Formula	Space group	Theory	Result
Co1 Cu1 Pt1 Ti1	Pmmm, orthorhombic	r2SCAN + spin-orbit coupling	orbital moments (spins along c, Ti) -0.013 μB; orbital moments (spins along c, Co) 0.040 μB; orbital moments (spins along b, Ti) 0.009 μB; orbital moments (spins along b, Co) 0.051 μB
Cu3CrS4	I-42m	r2SCAN + spin-orbit coupling	orbital moments (spins along c, S) -0.002 μB; orbital moments (spins along a, S) -0.002 μB
Fe1 Zr3	Immm, orthorhombic	r2SCAN + spin-orbit coupling	orbital moments (spins along c, Fe) 0.039 μB; orbital moments (spins along b, Fe) 0.026 μB
Ca2 Fe1 Rh2	Immm, orthorhombic	r2SCAN + spin-orbit coupling	orbital moments (spins along c, Fe) 0.048 μB; orbital moments (spins along [0.05 1 0], Fe) 0.068 μB
Cl9 Ge1 K3 Mn2	P-3m1, trigonal	r2SCAN + spin-orbit coupling	orbital moments (spins along c, Mn) 0.005 μB; orbital moments (spins along a, Mn) 0.005 μB
Al1 Au1 Fe2	I4/mmm, tetragonal	r2SCAN + spin-orbit coupling	orbital moments (spins along c, Fe) 0.053 μB; orbital moments (spins along c, Au) 0.016 μB; orbital moments (spins along c, Al) -0.005 μB; orbital moments (spins along [110], Fe) 0.063 μB; orbital moments (spins along [110], Au) 0.030 μB; orbital moments (spins along [110], Al) -0.009 μB
Co1 Ga1 Y1	Pnma, orthorhombic	r2SCAN + spin-orbit coupling	orbital moments (spins along a, Y) -0.006 μB
Co6 Fe1 Ti5	Immm, orthorhombic	r2SCAN + spin-orbit coupling	orbital moments (spins along c, Fe) 0.054 μB; orbital moments (spins along b, Fe) 0.053 μB
Al2 Ni1 Rh4 Zn1	P4/mmm, tetragonal	r2SCAN + spin-orbit coupling	orbital moments (spins along c, Rh) 0.017 μB; orbital moments (spins along a, Rh) 0.015 μB
hexagonal Ni3In	-	r2SCAN + spin-orbit coupling	orbital moments (spins along b, Ni) 0.030 μB
O9 Ru2 Sr3 Zn1	P-3m1, trigonal	r2SCAN + spin-orbit coupling	orbital moments (spins along c, Ru) -0.017 μB; orbital moments (spins along a, Ru) -0.017 μB
Au1 Fe2 V2	P4/mbm, tetragonal	r2SCAN + spin-orbit coupling	orbital moments (spins along c, Fe) 0.048 μB; orbital moments (spins along c, Au) 0.010 μB; orbital moments (spins along a, Fe) 0.047 μB; orbital moments (spins along a, Au) 0.004 μB
Ir4 Ni1 Rh4	I4/mmm, tetragonal	r2SCAN + spin-orbit coupling	orbital moments (spins along c, Ni) 0.018 μB; orbital moments (spins along c, Ir) 0.012 μB; orbital moments (spins along a, Ni) 0.000 μB; orbital moments (spins along a, Rh) 0.009 μB; orbital moments (spins along a, Ir) 0.010 μB
TlMnCl3	Pnma	r2SCAN + spin-orbit coupling	orbital moments (spins along b, Mn) 0.005 μB; orbital moments (spins along a, Mn) 0.005 μB
FeCo2RhN	P4/mmm	r2SCAN + spin-orbit coupling	orbital moments (spins along a, Rh) 0.095 μB
Co5 Ti4 W1	P4/mmm, tetragonal	r2SCAN + spin-orbit coupling	orbital moments (spins along c, W) -0.087 μB
Fe2 Ni6 Rh1	C2/m, monoclinic	r2SCAN + spin-orbit coupling	orbital moments (spins along [1 0 −0.31], Fe) 0.055 μB; orbital moments (spins along [1 0 −0.31], Rh) 0.052 μB; orbital moments (spins along b, Fe) 0.058 μB; orbital moments (spins along b, Rh) 0.052 μB
SrBiMnFeO6	R3	r2SCAN + spin-orbit coupling	orbital moments (spins along c, Mn) -0.014 μB; orbital moments (spins along c, Fe) 0.014 μB; orbital moments (spins along a, Mn) -0.016 μB; orbital moments (spins along a, Fe) 0.016 μB
Co2 Zn1 Zr2	Immm, orthorhombic	r2SCAN + spin-orbit coupling	orbital moments (spins along c, Zr) -0.003 μB; orbital moments (spins along c, Co) 0.051 μB
CrNi2	C2/m	r2SCAN + spin-orbit coupling	orbital moments (spins along [−0.54 1 −0.55], Cr) 0.002 μB; orbital moments (spins along [0.47 1 −1], Cr) 0.004 μB
Mn2 Ni1 Pt8	C2/m, monoclinic	r2SCAN + spin-orbit coupling	orbital moments (spins along [0.15 0 1], Mn) 0.041 μB; orbital moments (spins along [0.15 0 1], Ni) 0.027 μB; orbital moments (spins along b, Mn) 0.045 μB; orbital moments (spins along b, Ni) 0.036 μB
Fe1 Y2 Zn1	P4/mmm, tetragonal	r2SCAN + spin-orbit coupling	orbital moments (spins along c, Y) -0.005 μB
MnCuGaAl	Pmmm	r2SCAN + spin-orbit coupling	orbital moments (spins along c, Mn) 0.015 μB; orbital moments (spins along c, Ga) -0.003 μB; orbital moments (spins along c, Al) -0.001 μB; orbital moments (spins along b, Mn) 0.015 μB; orbital moments (spins along b, Ga) -0.001 μB; orbital moments (spins along b, Al) -0.002 μB
Cr1 In1 S4 Zn1	Imma, orthorhombic	r2SCAN + spin-orbit coupling	orbital moments (spins along a, Cr) -0.018 μB; orbital moments (spins along c, Cr) -0.018 μB